Calculated properties

crystal	symmetry	method	cell volume per atom [Å^3/atom]
LiSn2As2	R-3m	r2SCAN	23.8
Tl2Sb2O(PO4)2	P-1	r2SCAN	18.1
LiMgScWN4	Pc	r2SCAN	12.3
NiGeTe	Pca21	r2SCAN	18.6
CrMoSiO6	P42nm	r²SCAN+U	9.6
In2SnTa2O6	C2/m	r²SCAN+rVV10	16.3
PrW2Si2C	P4/mmm	r2SCAN	16.2
HfNb12O29	I-4m2	r2SCAN	13.4